Calculated properties

According to vdW-DF-cx, Rb4Au2O in C2/m has a hole mass (harmonic mean over directions) of 6.957 m_e.

At the DFT-r2SCAN level, AuCu3Sn4 in P-3m1 shows a density of states within about 0.2 eV of the Fermi level of 0.311 states/eV per atom.

At the PET-OMAD-S (machine-learned potential) level, YTa7Se4 in Amm2 (middle dopant–dopant configuration) (remark: doubtful: it includes the strain energy of another functional's geometry) shows an interaction energy of the pair (negative for attraction) of -0.192 eV.

Experiment gives CdAs2 (I4122) a formation enthalpy of -4.2 kcal/mol, or -0.0607 eV/atom (298 K). According to DFT-PBEsol, CdAs2 in P21/c has an energy of formation of -0.01 eV per atom.

At the DFT-PBEsol level, neutral Co_Cu (next to 4 Co, 4 Cu and 4 Pt) in Co3Pt2Cu3 in Pmmm (supercell of 32 atoms) shows a mean outward shift of the defect site's first shell of neighbours of -0.018 Å and a largest shift of a host atom of 0.057 Å.

At the r2SCAN+D3(BJ)-ATM+SOC level, CdHg6SeTe4S2 in Cm (remark: doubtful: it includes the strain energy of another functional's geometry) shows an energy of mixing from CdHg6SeTe6 and CdHg6SeS6 in the Imm2 structure of 10.15 meV/atom.

At the DFT-r2SCAN level, a (110)-oriented film of AgBSe2 (ca. 8 Å thick, in the ordered crystal's own setting) shows an electron affinity of 3.72 eV.

According to DFT-PBEsol, S_O (2-fold site) in NaCdVO4 in Cmcm (substitution level 1/16) has a substitution energy of 2.38 eV.